Crystal; Symmetry; Method; Formation energy from the elements [eV atom⁻¹]
Co7PdN2; P4/mmm; r²SCAN; 0.04
NiAsP; P213; r²SCAN; -0.33
Li2ZnC2O6; P-1; r²SCAN; -1.80
Zn6Zr2Na; P6/mmm; r²SCAN; -0.24